First-principles data

When an O atom (bonded to 2 Ga and 1 Zn; 3.12 Å from the defect) at an O vacancy holding one H (charge -1; as H on metal; the missing O was bonded to 2 Ga and 1 Zn; nearest metals Ga at 1.6 Å, Zn at 1.7 Å, Ga at 2.1 Å, Ga at 3.1 Å and Zn at 3.5 Å) in non-crystalline InGaZnO$_4$ formed by cooling at 3 kelvin per picosecond is calculated with HSE06 on r2SCAN geometries (remark: such values missed their lab check; a learned potential made the glass; it may ionize in a larger cell; metals trap two of the electrons, and in HSE06 such forms are almost never as stable as charge +1), the quadrupole coupling C_Q of ¹⁷O is 5.58 MHz.